Calculated properties

## 3C-aluminium nitride, germanium substitutional on nitrogen (GeN), 1-in-16 replacement
LAK results
total spin moment per cell: 1 μB
maximum atom-resolved spin moment: 0.325 μB

## rhombohedral BFO, tin substitutional on iron (SnFe), 1-in-6 replacement
DFT (PBE) results
remark: doubtful: the moment doesn't fit the electron count, so bands are partly filled on this k-mesh
total spin moment per cell: 4.422 μB
maximum atom-resolved spin moment: 3.708 μB

## Sn3N4 (space group P31c), neutral N vacancy (site 1 of 4), 28-atom cell
DFT-LDA results
remark: doubtful
total spin moment per cell: 0.006 μB
maximum atom-resolved spin moment: 0.001 μB

## Na2Sr2CS (space group P-6), neutral sodium vacancy (VNa) (6-fold site), 36-atom simulation cell
DFT (PBEsol) results
total spin moment per cell: 1 μB
maximum atom-resolved spin moment: 0.145 μB

## FePTe3, neutral phosphorus vacancy (VP) in a sheet, 30-atom simulation cell
DFT (PBEsol) results
remark: doubtful: the moment doesn't fit the electron count, so bands are partly filled on this k-mesh
total spin moment per cell: 3.739 μB
maximum atom-resolved spin moment: 0.749 μB

## W3MoSe8 (space group Pmm2), Br substituting for Se (site 4 of 4), 6.25% Br
WC results
remark: doubtful
total spin moment per cell: 0.126 μB
maximum atom-resolved spin moment: 0.060 μB

## NaNbSe2 (space group P6_3/mmc), barium substitutional on sodium (BaNa), 25% Ba-doped, under +1.2% (0001) epitaxial strain
hybrid DFT (HSE06) results
remark: doubtful
total spin moment per cell: 0.040 μB
maximum atom-resolved spin moment: 0.017 μB

## GaAl2P3 (space group P3m1), germanium substitutional on gallium (GeGa), 25% Ge doping
DFT (PBE) results
remark: doubtful
total spin moment per cell: 0.444 μB
maximum atom-resolved spin moment: 0.051 μB

## hexagonal-diamond Ge (space group P63/mmc), neutral Ge interstitial, 48-atom cell
DFT-LDA results
remark: doubtful
total spin moment per cell: 0.483 μB
maximum atom-resolved spin moment: 0.148 μB

## CsRbNiF6 (space group F-43m), strontium substitutional on rubidium (SrRb), 1-in-4 replacement
DFT (PBE) results
total spin moment per cell: 1 μB
maximum atom-resolved spin moment: 0.202 μB

## K5SnAs3 (space group P2_1/c), neutral arsenic vacancy (VAs) (6-fold site), 36-atom simulation cell
DFT-LDA results
total spin moment per cell: 0.994 μB
maximum atom-resolved spin moment: 0.150 μB

## SiGe3O8 (space group C2), Cl substituting for O (site 2 of 4), 6.25% Cl
DFT (PBE) results
total spin moment per cell: 1 μB
maximum atom-resolved spin moment: 0.640 μB

## tetragonal hafnium dioxide, neutral interstitial lithium (Li_i), 24-atom simulation cell
DFT (PBE) results
remark: doubtful
total spin moment per cell: 0.276 μB
maximum atom-resolved spin moment: 0.033 μB

## ZrTiO4 (space group I-4m2), Nb substituting for Ti, 1 in 5
BLYP results
remark: doubtful
total spin moment per cell: 0.109 μB
maximum atom-resolved spin moment: 0.025 μB

## ordered Mg0.5Zn0.5O (space group R3m), copper substitutional on zinc (CuZn) (site 2 of 2), 1-in-8 replacement
DFT-LDA results
total spin moment per cell: 0.999 μB
maximum atom-resolved spin moment: 0.546 μB

## Na2CrO4 (disodium chromate) (space group Cmcm), neutral sodium vacancy (VNa) (4-fold site), 28-atom simulation cell
DFT (PBE) results
total spin moment per cell: 1 μB
maximum atom-resolved spin moment: 0.074 μB